DFT results

LiGd₂SiB₃O₁₀ (space group P-1) / DFT (r2SCAN) / crystallographic density Dx 5.50 g/cc / energy above the lowest-energy combination of other phases -2 meV per atom / cohesion energy 6.67 eV per atom
V₃AuC₂ (space group P6₃/mmc) / DFT (r2SCAN) / crystallographic density Dx 9.15 g/cc / energy above the lowest-energy combination of other phases 48 meV per atom / cohesion energy 5.93 eV per atom / total DOS at the Fermi energy 0.82 per eV per atom
KInO2 (space group R-3m) / DFT (r2SCAN) / crystallographic density Dx 5.33 g/cc / energy above the lowest-energy combination of other phases -117 meV per atom / cohesion energy 4.05 eV per atom
Mg₂Zn₁₄Ge₁₆AsN₃₁ (space group P1), NSP calculation / DFT (r2SCAN) / crystallographic density Dx 5.86 g/cc / cohesion energy 4.03 eV per atom
TlTa7O19 (space group P-6c2) / DFT (r2SCAN) / crystallographic density Dx 8.78 g/cc / energy above the lowest-energy combination of other phases 9 meV per atom / cohesion energy 7.01 eV per atom
BeSiAs₂ (space group Pna2₁) / r2SCAN+rVV10 / crystallographic density Dx 4.13 g/cc / energy above the lowest-energy combination of other phases 13 meV per atom / cohesion energy 3.99 eV per atom
Hf₄Zr₈C₈S₅ (space group R3m) / DFT (r2SCAN) / crystallographic density Dx 7.45 g/cc / energy above the lowest-energy combination of other phases 65 meV per atom / cohesion energy 7.21 eV per atom / total DOS at the Fermi energy 0.31 per eV per atom
MgCd₂Te₃ (space group Cc) / r2SCAN+rVV10 / crystallographic density Dx 5.12 g/cc / energy above the lowest-energy combination of other phases 2 meV per atom / cohesion energy 2.68 eV per atom
Hf2In2N (space group R-3m) / DFT (r2SCAN) / crystallographic density Dx 10.71 g/cc / energy above the lowest-energy combination of other phases 93 meV per atom / cohesion energy 5.30 eV per atom / total DOS at the Fermi energy 0.54 per eV per atom
Co₃Ge₅Sb₂O₂₀ (space group Cmm2) / r2SCAN+U / crystallographic density Dx 6.34 g/cc / energy above the lowest-energy combination of other phases 48 meV per atom
TlIn₃Ga₄N₈ (space group P-4) / DFT (r2SCAN) / crystallographic density Dx 7.22 g/cc / energy above the lowest-energy combination of other phases 144 meV per atom / cohesion energy 3.91 eV per atom
Ti₂Ga₂N (space group P-3m1) / DFT (r2SCAN) / crystallographic density Dx 6.10 g/cc / energy above the lowest-energy combination of other phases 118 meV per atom / cohesion energy 4.93 eV per atom / total DOS at the Fermi energy 0.43 per eV per atom
LiNiAlI6 (space group R3) / DFT (r2SCAN) / crystallographic density Dx 4.71 g/cc / energy above the lowest-energy combination of other phases 45 meV per atom / cohesion energy 2.66 eV per atom
Mg₂PN₃ (space group Cmc2₁) / r2SCAN+rVV10 / crystallographic density Dx 3.14 g/cc / energy above the lowest-energy combination of other phases -247 meV per atom / cohesion energy 4.77 eV per atom
SrAlTaO₅ (space group C2/c) / DFT (r2SCAN) / crystallographic density Dx 5.87 g/cc / energy above the lowest-energy combination of other phases 9 meV per atom / cohesion energy 6.76 eV per atom
OsRh₂Ir₂Pt (space group P4mm) / DFT (r2SCAN) / crystallographic density Dx 19.02 g/cc / energy above the lowest-energy combination of other phases 28 meV per atom / cohesion energy 6.50 eV per atom / total DOS at the Fermi energy 1.12 per eV per atom
Cu₂SnSeS₂ (space group Cmc2₁) / DFT (r2SCAN) / crystallographic density Dx 5.12 g/cc / energy above the lowest-energy combination of other phases 31 meV per atom / cohesion energy 3.62 eV per atom
SnSi (space group F-43m) / r2SCAN+rVV10 / crystallographic density Dx 4.52 g/cc / cohesion energy 4.00 eV per atom
FeNiP (space group P-62m) / DFT (r2SCAN) / crystallographic density Dx 7.35 g/cc / cohesion energy 4.62 eV per atom / total DOS at the Fermi energy 0.492 per eV per atom
Ir₃Cu₃Ga₈ (space group R-3m), NSP calculation / DFT (r2SCAN) / crystallographic density Dx 10.61 g/cc / cohesion energy 4.22 eV per atom / total DOS at the Fermi energy 0.44 per eV per atom
Ta5Nb3O20 (space group C2/m) / DFT (r2SCAN) / crystallographic density Dx 6.32 g/cc / energy above the lowest-energy combination of other phases 17 meV per atom / cohesion energy 7.14 eV per atom
PbGd₁₅O₂₄ (space group P1) / DFT (r2SCAN) / crystallographic density Dx 7.75 g/cc / energy above the lowest-energy combination of other phases 14 meV per atom
Ni₁₁Ir₂₄In (space group Pmmm) / DFT (r2SCAN) / crystallographic density Dx 18.65 g/cc / energy above the lowest-energy combination of other phases 47 meV per atom / cohesion energy 6.22 eV per atom / total DOS at the Fermi energy 1.05 per eV per atom
BaIrSi (space group P4/nmm) / vdW-DF-cx / crystallographic density Dx 7.49 g/cc / energy above the lowest-energy combination of other phases -33 meV per atom / total DOS at the Fermi energy 0.50 per eV per atom
KW₂O₅ (space group Pnma) / DFT (r2SCAN) / crystallographic density Dx 7.37 g/cc / cohesion energy 5.91 eV per atom / total DOS at the Fermi energy 0.135 per eV per atom
MgNb3O6 (space group P-62m) / DFT (r2SCAN) / crystallographic density Dx 5.51 g/cc / cohesion energy 6.51 eV per atom / total DOS at the Fermi energy 0.177 per eV per atom
Pb₂ZnTeF₄ (space group Pmn2₁) / DFT (r2SCAN) / crystallographic density Dx 6.94 g/cc / cohesion energy 3.64 eV per atom
ZnSc₃Ga₅TiO₁₅ (space group C2/m) / DFT (r2SCAN) / crystallographic density Dx 4.89 g/cc / energy above the lowest-energy combination of other phases 25 meV per atom / cohesion energy 5.72 eV per atom
MgNiH₃ (space group Pm-3m) / DFT (r2SCAN) / crystallographic density Dx 3.92 g/cc / energy above the lowest-energy combination of other phases 34 meV per atom / cohesion energy 2.86 eV per atom / total DOS at the Fermi energy 0.12 per eV per atom
NiB (space group I4₁/amd) / DFT (r2SCAN) / crystallographic density Dx 7.30 g/cc / energy above the lowest-energy combination of other phases 20 meV per atom / cohesion energy 5.65 eV per atom / total DOS at the Fermi energy 0.62 per eV per atom; vs experiment: NiB (CrB type, Cmcm): density 7.13 g/cm³
Ta₃Nb₂O₁₁ClF (space group Cmcm) / r2SCAN+D4 / crystallographic density Dx 5.95 g/cc / total DOS at the Fermi energy 0.08 per eV per atom
Ga₂Al₇ (space group R-3m) / DFT (r2SCAN) / crystallographic density Dx 3.72 g/cc / cohesion energy 3.40 eV per atom / total DOS at the Fermi energy 0.354 per eV per atom